DFT results

* Na5Li6Bi4 (P-43m): r2SCAN meta-GGA density 4.72 g/cm³, energy above competing phases 51 meV/atom, cohesive energy 2.13 eV/atom, states at Fermi level 0.36 per eV per atom